First-principles data

[PET-OMat-S (machine-learned potential)] Al3GaB2AsP5 (Cm, no. 8): atomic volume = 17.9 Å3/atom
[PET-OMat-S+D3(BJ) (machine-learned potential)] Sb4SSe2Te3 (Cm, no. 8): atomic volume = 28.5 Å3/atom
[DFT (PBEsol)] Ni2GeSi (Pmc21, no. 26): atomic volume = 12.5 Å3/atom
[GFN1-xTB (tight binding)] InGa5Al2P8 (I-4): atomic volume = 22.5 Å3/atom
[PET-OMat-S+D3(BJ) (machine-learned potential)] RuZrN2 (R-3m, no. 166): atomic volume = 10.4 Å3/atom
[DFT (PBEsol)] TaNSe (P21/c): atomic volume = 14.3 Å3/atom
[MACE-MPA-0 (machine-learned potential)] Hf4Sr2PbBaO12 (I4/mmm, no. 139): atomic volume = 14.4 Å3/atom
[PET-MAD-S 1.6 (machine-learned potential)] CdMgSi2As4 (I-4, no. 82): atomic volume = 23.7 Å3/atom
[PET-OMat-S (machine-learned potential)] CdPbCs2Br3Cl3 (Cmmm, no. 65): atomic volume = 36.7 Å3/atom
[PET-OMat-S (machine-learned potential)] TlCsCl3 (Fm-3m, no. 225): atomic volume = 36.4 Å3/atom
[DFT (PBE)] Al4CuTi (P4/nmm, no. 129): atomic volume = 18.3 Å3/atom
[DFT (LDA)] AsN (Cmc21): atomic volume = 13.6 Å3/atom
[DFT (PBEsol)] Ga3As2PO12 (C2): atomic volume = 13.5 Å3/atom
[SevenNet-l3i5 (machine-learned potential)] NiRuGeSi (P21, no. 4): atomic volume = 13.1 Å3/atom
[DFT (PBEsol)] Cd12S10TeSe (P1, no. 1): atomic volume = 25.8 Å3/atom
[DFT (r2SCAN)] GaInTe5 (I-4, no. 82): atomic volume = 34.2 Å3/atom